hexagonal Cu3 Pd1 Si2 Zr3 in P-62m; SevenNet-l3i5 (machine-learned potential); K_0 125 GPa
orthorhombic Ni2 Pd1 Pt1 in Pmmm; MACE-MPA-0 (machine-learned potential); K_0 199 GPa
Hf2ZrS4Te2 in C2/m; PBE+D3(BJ); K_0 31 GPa
Fe4TeSeO12 in Cmmm; SevenNet-0 (machine-learned potential); K_0 158 GPa
orthorhombic B3 C1 Nb6 in Amm2; PET-OMAD-S (machine-learned potential); K_0 230 GPa
hexagonal Mn1 Ni1 Te4 Zr12 in P-62m; DFT (r2SCAN); K_0 120 GPa
trigonal Cd12 S9 Se1 Te2 in P31m; Stillinger-Weber (force field); K_0 57 GPa
monoclinic YTaO4 (yttrium orthotantalate) in C2/m; MACE-MPA-0 (machine-learned potential); K_0 143 GPa